Calculated properties

- InP, oxygen-vacancy pair (O_P–V_In), charge -1, spin 1/2, about Cs symmetry, nucleus: P with 4 In at 2.56 to 2.57 Å, 4.05 Å from the atom with the most spin: hybrid DFT (HSE06) (remark: the isotropic part lacks core polarization) isotropic component of the phosphorus-31 hyperfine tensor 30.0 MHz, ³¹P anisotropic hyperfine coupling constant b (A∥ = a + 2b) 14.4 MHz
- gaseous AlMe3(AsH3), name: (arsine)trimethylaluminium: binary-encounter-Bethe (BEB) theory on G0W0 levels//ωB97X-D3(BJ) (remark: not checked against measurements) total EI cross section (10 eV) 0.147 Å², total EI cross section (12 eV) 1.02 Å², total EI cross section (15 eV) 3.39 Å², total EI cross section (20 eV) 8.23 Å², total EI cross section (30 eV) 14.5 Å², total EI cross section (50 eV) 18.6 Å²
- the gas-phase protolysis WCl5 + CH3C(O)OH → W(CH3C(O)O)Cl4 + HCl: r²SCAN-D4//ωB97X-D3(BJ) (remark: the same calculation in ωB97M-V missed its lab check on transition metals' reaction enthalpies; strong spin-orbit coupling is left out) ΔH of reaction at 298 K -42.9 kJ mol⁻¹
- vacuum-separated Hf0.5Zr0.5O2 (-111) slab containing 3 cation layers and constructed from the monoclinic structure (space group P21/c), Hf and Zr on alternate atomic planes, top and bottom surfaces each with 4 × (2 F in place of one O) per 44 Å² cell: HSE06 on r²SCAN+rVV10 geometries (remark: not checked against measurements; the k-mesh can miss a band edge) EA (bulk band edge, higher-vacuum-level surface) 5.10 eV, E_ea relative to the bulk conduction-band edge (face with the lower vacuum energy) 5.07 eV
- solid Fe(C5H4Br)2 (C5H4Br has SMILES Brc1ccc[cH-]1), molecular solid, space group P21, 2 formula units in the primitive cell: rev-vdW-DF2 (remark: this method missed its lab check on differences between like compounds; probably too high, as the crystal has no thermal expansion or disorder) Δ_subS at 298 K and 1 bar 207 J/(mol K)
- clean amorphous Al2O3 surface, surface Al atom (bonded to 5 O; 2.4 Å below the adsorbate-free surface's top heavy atom; one of 2 alike) beside intact adsorbed pyridine, adsorbate coverage of 0.90 per nm²: r²SCAN on r²SCAN+rVV10 geometries (remark: one small patch, and a learned potential made the glass; a bond of the surface opens) Bader charge on Al in the ground state 2.49 e, QTAIM charge of Al in the presence of the core hole, including the hole's charge 2.95 e
- Si3H8* → SiH3SiHSiH3* + H* step on a NiSi(111) slab with Ni/Si termination and 1.3 iPr-amd per nm² already adsorbed, 1.54 nm² cell, iPr-amd: N,N'-diisopropylacetamidinate: harmonic transition-state theory on RPBE//rev-vdW-DF2 (remark: an adsorbed state may be short-lived; a lower path, on which other bonds change too, may exist) log10 of the backward rate constant in site⁻¹ s⁻¹ at 300 °C and unit coverages 2.5
- amorphous indium zinc oxide with an atomic In:Zn ratio of 5:1, O atom (bonded to 3 In and 1 Zn; 2.96 Å from the defect) at two interstitial H from a split H2 (charge 0; as one H on metal and a hydroxyl; the metals nearest to either H are In at 1.8 Å, Zn at 2.3 Å, Zn at 2.4 Å, In at 2.8 Å and In at 2.8 Å): LAK on r²SCAN geometries (remark: such values missed their lab check; a learned potential made the glass) electric quadrupole coupling constant C_Q of the O-17 nucleus 2.24 MHz
- Si2W in I4/mmm, bound C–vacancy pair, with the vacancy on the W site,, C coordinated by 5 Si, vacancy formation energy included, referenced to diamond and elemental W: PBEsol on rescaled r²SCAN geometries (remark: not checked against measurements; vacancy energies converge slowly with the cell's size in this crystal) heat of solution without zero-point correction 5.92 eV
- Ga vacancy near the interface of an Al2SiO5 layer on a GaN(0001) substrate, 6.1 Å inside GaN from its Ga-polar (0001) interface with Al2SiO5 (interface 1), bonded to 4 N: DFT (r2SCAN) (remark: one site in one model; a metastable level in HSE06; a broken-symmetry spin state; the same calculation in HSE06 missed its lab check) +1/0 trap level above the GaN valence band edge 0.05 eV
- Ga vacancy near the interface of an Al2O3 layer on an In0.5Ga0.5As(110) substrate, In0.5Ga0.5As side of interface 2, 9.1 Å in, lower In0.5Ga0.5As (110) face against Al2O3, 4 As first neighbours: TASK (remark: one site in one model; one charge is only metastable; the defect moves or rebonds away from this site; the same calculation in HSE06 missed its lab check) +3/+2 trap level above the In0.5Ga0.5As valence band edge -0.15 eV, +3/+1 trap level above the In0.5Ga0.5As valence band edge -0.55 eV, +2/+1 trap level above the In0.5Ga0.5As valence band edge -0.96 eV
- RhSi in Pnma, vacancy-mediated migration of chromium, substitutional on the Rh site, paired with a Rh vacancy, b < a < c setting: optB86b-vdW on r²SCAN geometries (remark: not checked against measurements; an upper bound; activation energies built on it missed their lab check) migration barrier E_m (∥ [010]) 2.78 eV, upper limit of the migration energy within the (001) plane 2.94 eV, upper bound on the migration barrier for three-dimensional diffusion 3.31 eV, energy of the highest solute–vacancy exchange transition state above the lowest-energy solute–vacancy pair 2.20 eV